Calculated properties

the aqueous equilibrium [VO(OH)3] ⇌ [VO2(OH)2]⁻ + H⁺ was studied in r²SCAN-D4/SMD//B3LYP-D4 with no outer waters and a literature proton hydration energy (remark: the same calculation in ωB97M-V/SMD missed its lab check; the method's mean absolute error on like measurements is 4.0 log units), where its acid ionization constant (pK_a) at 25 °C equals 3.0.

the surface reaction COOH_ads → CO_ads + OH_ads over Ir(211) was studied in rev-vdW-DF2 (remark: not checked against measurements), where its ΔE of reaction with adsorbates at infinite separation equals -1.00 eV.

the aqueous oxidation of the Ge-H bond of Ge(GeH3)3-H (a cluster model of germanium) by peracetic acid (3 further explicit waters, etchant at 1 mol/L, one-step oxidation) was studied in LC-ωPBE-D3(BJ)/SMD//B3LYP-D4 (remark: this method missed its lab check; B3LYP-D4 and ωB97M-V disagree, so the saddle may be misplaced; ωB97M-V's barriers for Ge and SiGe are far above those from measured etch rates), where its Gibbs free energy barrier at 25 °C (largest rise from the reactants or any preceding minimum) equals 135.0 kJ/mol and its log₁₀(k_TST/s⁻¹) per bond (25 °C, [etchant] = 1 M) equals -10.9.

Within r²SCAN+rVV10, hydroxylated MgO(111), with 13.1 bridging OH per nm², after replacing 6.6 OH per nm² by Cl (0.92 nm² cell) (remark: from a provisional projection) is found to have a baseline mean ICOHP per surviving Mg–O back bond, prior to modification, surface Mg that goes on to bond 1 added Cl of -1.42 eV and a final-state average ICOHP of the unbroken back bonds to O of surface Mg atoms having 1 added Cl neighbors of -1.42 eV.

Within RPBE//rev-vdW-DF2, H loss from cyclo[CH(CH2CH3)CH2CH2CH2CH2]* to the surface, giving cyclo[C(CH2CH3)CH2CH2CH2CH2]* + H*, on Co(0001) (remark: not checked against measurements) is found to have a ΔE of reaction with adsorbates at infinite separation of 1.06 eV.

Within RPBE on rescaled PBEsol geometries, a free-standing 0.39 nm thick (100) film of Pt (space group Fm-3m) (2 atomic layers, 300 K, current along [001]) (remark: not checked against measurements) is found to have a ballistic conductance per unit width of 8.26 G₀/nm, a ballistic conductance per unit area of 1.60 ×10¹⁵ S/m², a ballistic conductance per unit area relative to bulk of 0.778 and a relative conductivity σ/σ_bulk (constant-τ approximation, same τ for both) of 0.569.

rutile-type TiO2 with 1 substitutional Al on the Ti sublattice and 1 interstitial H per 8-formula-unit cell (most stable configuration found, (110)-oriented film pseudomorphic on MoO2, P1 symmetry) was studied in r²SCAN+rVV10 (remark: not checked against measurements), where its strain energy with respect to the stress-free structure equals 165.0 meV per formula unit, its average biaxial stress (+ tensile, − compressive) equals -6.6 GPa, its film in-plane strain set through the basal cell parameter (positive in tension) equals 5.88 % and its in-plane film strain due to the mismatch in c (positive if tensile) equals -5.50 %.

Within r²SCAN+rVV10, a free-standing (001) film of 6 cation layers cut from polar orthorhombic (Pca21) ZrO2 (polar axis c, at +1.5% biaxial strain, bare, faces named by its polarization as cut) (remark: not checked against measurements; the film left that phase as it relaxed, and what it became depends on the search) is found to have an average bond length d_avg of O coordinated to 2 metal atoms at the surface with negative polarization charge of 1.97 Å, an average Bader charge of O bonded to 2 cations at the negative polar face of -1.21 e, an average bond length d_avg of O coordinated to 4 metal atoms at the surface with negative polarization charge of 2.25 Å and an average Bader charge of O bonded to 4 cations at the negative polar face of -1.39 e.

initially bare CoSi2(111), ending in a Si-Co-Si trilayer, after adsorbing 8.2 F per nm² (simulation cell with a 1.10 nm² cross-section parallel to the surface) was studied in rev-vdW-DF2//r²SCAN+rVV10, where its electron work function equals 6.89 eV and its ΔΦ relative to the unmodified surface equals 1.59 eV.

Within HSE06, a F–H defect pair (F_{O}–H_{i}) in cubic scandium oxide (most favourable atomic arrangement for each defect charge) (remark: not checked against measurements) is found to have a P_min (q = 0), lowest principal value of the elastic dipole tensor Pij (P > 0 for expansion) of 3.6 eV, an intermediate eigenvalue of the elastic dipole tensor in charge state 0 (positive for lattice expansion) of 4.8 eV and a largest principal value of the elastic dipole tensor in charge state 0 (positive for lattice expansion) of 6.5 eV.

SiH4 on tetragonal MoSi2(112) with Si termination was studied in optB88-vdW//rev-vdW-DF2 (remark: the same calculation in rev-vdW-DF2 missed its lab check), where its adsorption energy, with more negative values meaning stronger binding equals -0.28 eV.

Within PBE0-D3(BJ)//ωB97X-D3(BJ), the gas-phase dissociative electron attachment e⁻ + InHMe2 → InHMe + CH3⁻ (remark: not checked against measurements) is found to have a minimum energy thermochemically required for the reaction at 0 K of 2.70 eV.